DFT results

[ωB97M(2) with measured sublimation enthalpies] the reaction MoOCl4(g) + 4/3 Al(CH3)3(g) → Mo(s) + 4/3 AlCl3(g) + CO(g) + 3/2 H2(g) + 3 CH3(g) (remark: the same calculation in ωB97M-V missed its lab check): ΔHr at 298 K = 2.33 eV
[LAK on r²SCAN geometries] amorphous In-Ga-Zn oxide (In:Ga:Zn = 3:1:1), O atom (neighbours Zn at 1.95 Å (which has 4 O), Zn at 1.98 Å (3 O), Zn at 2.03 Å (4 O), Zn at 2.11 Å (4 O); 2.7 Å from the defect) at an O vacancy holding two H (charge +1; as two H on metals; the missing O was bonded to 1 In and 3 Zn; nearest metals Zn at 2.0 Å, Zn at 2.1 Å, In at 2.2 Å, Zn at 2.8 Å and Zn at 3.3 Å) (remark: a learned potential made the glass; the structure isn't a minimum in HSE06; this form is never the stable one in HSE06): Fermi contact coupling A_iso of ¹⁷O = -17.5 MHz, smallest-magnitude principal value of the ¹⁷O hyperfine tensor = -2.6 MHz, ¹⁷O hyperfine principal value (intermediate in magnitude) = -2.7 MHz, ¹⁷O hyperfine principal value (largest in magnitude) = -47.1 MHz
[r²SCAN + Boltzmann transport] bcc W(100) surface with randomly deposited O at a coverage of 3.7 atoms/nm² after annealing, mean of 2 samples, 161 Å² surface cell (remark: this method missed its lab check; the bare face reconstructs in this cell): 1 - p (0 for a specular surface) = 0.765, slope of film resistivity versus inverse thickness per surface, thick-film limit = 14.88 μΩ cm nm
[rev-vdW-DF2 on r²SCAN+rVV10 geometries] hydrogenated amorphous silicon, with 10% H (modelled as H12Si108), reaction Si-Si + NH3 → Si-NH2 + H-Si of one molecule with one Si-Si bond, at one 2.48 Å bond picked for a low transition state, with the attacked Si bonded to 1 H and 3 Si, and the leaving Si to 4 Si at angles of 101°, 118° and 126° to the bond (remark: not checked against measurements; a learned potential made the glass; other bonds change too; some cells of the glass have a lower form): ΔE(free molecule + empty glass → pre-reaction complex) = -1.15 eV
[RPBE//r²SCAN+rVV10] α-cristobalite SiO2(101) with 4.9 single silanols per nm², reaction O-Ru(C5H5)* + N2H4 → O-Ru(NHNH2)* + CpH (co-reactant's ligand exchange; following O-H* + RuCp2 → O-Ru(C5H5)* + CpH; the grafted Ru is bonded to one O and one OH of the surface), 1.63 nm² cell (remark: r2SCAN+rVV10 missed its lab check on barriers; a spin crossing wasn't calculated): activation barrier relative to the adsorbed state = 1.16 eV, transition-state energy relative to the separated reactants = 0.21 eV, reverse activation energy from an intermediate = 0.63 eV, overall kinetic barrier for reaction and desorption (largest cumulative climb between any state and a later one) = 3.01 eV
[r²SCAN-D4//ωB97X-D3(BJ)] the gas-phase ion-pair formation e⁻ + Ru(cod)(CO) → Ru(CO)⁻ + cod⁺ + e⁻, cod: 1,5-cyclooctadiene (remark: not checked against measurements): thermochemical threshold at 0 K = 9.97 eV
[ωB97M-V/C-PCM//B3LYP-D4] oxidation of the Si–Si bond in the silicon cluster model SiH2(OH)–SiH2OH by aqueous peracetic acid, 3 further explicit waters, etchant at 1 mol/L, multistep oxidation (remark: this method missed its lab check): Gibbs free energy barrier at 25 °C (largest rise from the reactants or any preceding minimum) = 78.7 kJ/mol, log10 of the Eyring rate constant per bond (s⁻¹) at 25 °C and 1 M etchant = -1.0
[PBEsol ΔSCF on r²SCAN+rVV10 geometries] clean RuAl(110) surface, surface Al atom (bonded to 6 Ru and 4 Al, and to Cl of the adsorbate; 0.1 Å below the adsorbate-free surface's top heavy atom) beside intact adsorbed WCl6, coverage 1.00 per nm² (remark: its lab check passed, but had no case like this; at best metastable, as a reacted form is lower): Al 2p3/2 CLS relative to the substrate component = 0.55 eV
[rev-vdW-DF2] CHC* → C2* + H* on Cu(111) (remark: this method missed its lab check): activation energy from the adsorbed reactant = 1.45 eV
[GGA-PBEsol] (0001)-oriented β-Si3N4 with 6.0 NH2 and 6.0 NH surface species per nm², band of the antisymmetric C-H stretch of CH3 bonded to Si (4 modes per cell) at the reacting site after the step N-H* + SiMe3Cl → N-SiMe2Cl* + CH4, 1.5 nm² cell (remark: not checked against measurements; the product may have lower forms; rough, from few k-points): IIR per cell (in-plane, x + y) = 13 km/mol
[HSE06 at r²SCAN's lattice] diamond cubic Si (space group Fd-3m), Se on Si's site next to interstitial O, charge +2, Cs symmetry, local vibrational mode: the 2nd highest of 2, mostly of atoms other than the defect's O: harmonic wavenumber for a supercell of 64 lattice sites with single-k-point sampling = 652 cm-1
[rev-vdW-DF2 with HSE06 band edges] zinc-blende BP (space group F-43m), Al on B's site, with the pure elements as reservoirs (remark: not checked against measurements): defect formation enthalpy with the Fermi energy at midgap = 2.07 eV, lowest-formation-energy charge state at midgap = 0.00 e
[rev-vdW-DF2//r²SCAN+rVV10] Hf(OiPr)4 adsorbed on amorphous HfO2 with 6.7 OH per nm², coverage 0.42 per nm², intact (remark: not checked against measurements; one small patch, and a learned potential made the glass; counts from the monomer, though the vapour can be largely dimers): adsorption energy, defined as E(adsorbate/surface) − E(surface) − E(free adsorbate) = -2.82 eV
[PBE0-D3(BJ) on r²SCAN+rVV10 geometries] amorphous Si36N22C28H54 (SiCN:H, [H] = 39 at.%), reaction Si-C + CH3OH → Si-OCH3 + H-C of one molecule with one Si-C bond, at one 1.89 Å bond picked as typical, with the attacked Si bonded to 3 N and 1 C, and the leaving C to 2 H and 2 Si at angles of 107°, 110° and 115° to the bond (remark: the same calculation in r2SCAN+rVV10 missed its lab check on reaction energies; the glass is a bond-switching model): ΔE_rxn (vs. free molecule + empty glass, negative = favourable) = 0.29 eV
[r²SCAN] hafnon (hafnium orthosilicate), W interstitial (W_i): Bader charge of the W atom in charge state -1 = 0.46 e, Bader charge of the W atom in charge state -2 = 0.16 e, Bader charge of the W atom in charge state -4 = -0.19 e
[LAK on r²SCAN geometries] amorphous In-Ga-Zn oxide (In:Ga:Zn = 2:1:2), Zn atom (bonded to 4 O at 1.94 to 2.04 Å), defect-free, quenched sample 4 (remark: such values missed their lab check; a learned potential made the glass): zinc-67 quadrupolar coupling C_Q = -16.5 MHz
[ωB97X-D3(BJ)] intermediate in the gas-phase exchange of ligands between BCl3 and BH3 to give BHCl2 and BH2Cl, singlet, with both the old and the new bonds: r(B–Cl) of the scissile bond = 1.92 Å, B-Cl MBO (bond broken on reaction) = 0.78, r(B–H) of the scissile bond = 1.32 Å, B-H MBO (bond broken on reaction) = 0.51, B–H separation for the bond created by the reaction = 1.33 Å, Mayer bond order of the new B–H bond made by the reaction = 0.46
[r²SCAN] diamond-cubic Ge (space group Fd-3m), In on Ge's site, charge -1: In off-site displacement Δr = 0.00 Å
[LC-ωPBE] As dangling bond (back-bonded to two Ga and one Al) near the Al2O3/As-terminated GaAs(001) interface, 1.0 Å into the GaAs from interface 2, the lower As-terminated (001) face of GaAs against Al2O3, total charge 0, reaction: among the atoms of As• + HF, a step that breaks As-H and Al-F and forms As-H and Al-F (remark: one path at one site in one model; the dangling bond's spin starts on another atom; an end point may not be fully relaxed; not checked against measurements): reaction energy, ΔE = 1.30 eV
[HSE06 (relaxed in HSE06) + transition-state theory with r²SCAN prefactors] vacant O site in amorphous Ga–Zn oxide (Ga:Zn = 2:1), 168-atom sample no. 8 (remark: a learned potential made the glass; not checked against measurements; the highest saddle's energy is only estimated; corrected for the glass's own relaxation): Arrhenius activation energy of the defect diffusivity (q = +2, 100–400 °C) = 1.43 eV, log₁₀(D₀ / cm² s⁻¹) for charge state +2, 100–400 °C = -2.2
[GGA-PBEsol] Mg-doped tetragonal (P42/nmc) HfO2 with Mg on 3.12% of cation sites and compensating vacancies on 1.56% of O sites, clamped to the polar phase's (111) plane at +3% biaxial strain, in its own lowest orientation, one quasi-random Hf31MgO63 cell (remark: not checked against measurements; the tetragonal cell is distorted, and is tetragonal only on average): one third of the trace of the optical dielectric tensor = 4.96
[ωB97M-V/SMD//B3LYP-D4] the aqueous cleavage of the Si-N bond of Si(NHSiH3)2(OH)-NHSiH3 (a cluster model of silicon nitride) by OH⁻ with N(CH3)4⁺, 3 further explicit waters, etchant at 1 mol/L, its parts already together, associative path (remark: this method missed its lab check; ωB97M-V's Si-N barriers are far below those from measured etch rates): Gibbs free energy barrier at 25 °C (largest rise from the reactants or any preceding minimum) = 60.7 kJ/mol, log10 k (Eyring, per bond, k in s⁻¹, 25 °C, 1 M preassociated etchant) = 2.2
[B3LYP-D4/C-PCM] first transition state in the aqueous cleavage of the Si-O bond of Si(OSiH3)2(OH)-OSiH3 (a cluster model of SiO2) by water (helped by ethylenediamine), 3 further explicit waters, etchant at 1 mol/L, associative path; at this point: Si-O forms and H transfer: Si–O distance to the leaving group = 1.734 Å, imaginary frequency (absolute value) = 827 cm-1, silicon–oxygen separation along the forming bond = 2.020 Å, angle between the incoming and leaving groups at the reaction center = 173 deg
[PBEsol ΔSCF on r²SCAN+rVV10 geometries] hydroxyl-terminated α-Al2O3(0001) at a bridging OH coverage of 15.3 nm⁻², C atom (in C2H6In; bonded to 3 H and In; one of 2 alike) of the adsorbed product of the step O-H* + InMe3 → O-InMe2* + CH4, coverage 0.73 per nm² (remark: not checked against measurements; the product may have lower forms): C 1s BE shift relative to C coordinated to 3 H and one In in trimethylindium (TMI) vapor = -1.20 eV
[harmonic transition-state theory on RPBE//rev-vdW-DF2] AlH2Cl* → AlH2* + Cl* on Ru(0001) (remark: the saddle is mainly another motion than the bond's breaking): log10 of the forward rate constant in s⁻¹ at 200 °C = 2.5, log10 of the forward rate constant in s⁻¹ at 300 °C = 4.2, log10 of the forward rate constant in s⁻¹ at 400 °C = 5.4, common logarithm of the rate constant of the back reaction in s⁻¹ per site, at 300 °C and unit coverages = 10.0, log10 of the fraction of gas-phase collisions with the surface that lead to reaction at 300 °C = 0.0
[PBEsol on r²SCAN geometries] Al_W substitutional defect in amorphous Ta40W35Si25, mean over sites (remark: not checked against measurements; a learned potential made the glass; only 2 sites gave a value): substitution energy relative to bulk Al and bulk W = -0.17 eV
[r²SCAN-D4//PBE0-D3(BJ)] gas-phase reaction NbMeCl4 → NbCl4 + Me (remark: not checked against measurements): enthalpy of bond dissociation at 298 K = 161.2 kJ/mol
[PBEsol on HSE06 geometries] amorphous HfO2 on amorphous In3GaZn2O8, model's 4 O atoms bonded to one Ga, one In and one Zn in the amorphous In3GaZn2O8 in a stack (remark: atoms' shifts narrowly missed their lab check; one small model of the interface): site-averaged O 1s XPS binding energy shift from the mean peak position inside the amorphous In3GaZn2O8 (initial-state approximation) = 0.05 eV, lowest initial-state contribution to the oxygen 1s chemical shift from the mean peak position inside the amorphous In3GaZn2O8 = -0.17 eV, highest O 1s core-level BE shift excluding final-state effects, referenced to the mean line inside the amorphous In3GaZn2O8 = 0.30 eV
[CCSD(T)//ωB97X-D3(BJ)] gas-phase dissociation GeH(OMe) → Ge(OMe) + H (remark: not checked against measurements): bond strength (BDE, 0 K) = 2.93 eV
[RPBE + dilute-defect thermodynamics] Al6Re (space group Cmcm), Al vacancy, the 8g Al site (remark: not checked against measurements): low-temperature effective formation energy at exact stoichiometry = 2.05 eV
[binary-encounter-Bethe (BEB) theory on Hartree-Fock orbitals with an ωB97M-V threshold] gaseous ReCl5, name: rhenium pentachloride (remark: not checked against measurements; its ionization threshold is unsure; Hartree-Fock's electronic state may differ from DFT's): total electron-impact ionization cross section at 10 eV = 0.0413 Å², total electron-impact ionization cross section at 12 eV = 0.325 Å², total electron-impact ionization cross section at 15 eV = 1.92 Å², total electron-impact ionization cross section at 20 eV = 6.35 Å², total electron-impact ionization cross section at 30 eV = 12.6 Å², total electron-impact ionization cross section at 50 eV = 17.7 Å²
[HSE] O vacancy close to the o-Hf0.5Zr0.5O2(100)/a-SiO2 heterointerface, 3.3 Å into the amorphous SiO2 from interface 2, at a site bonded to 2 Si (remark: one site in one model; shallow levels aren't counted): lowest-formation-energy charge state at the VBM of orthorhombic Hf0.5Zr0.5O2 = 2 e, stable charge q for EF at the CBM of orthorhombic Hf0.5Zr0.5O2 = 0.00 e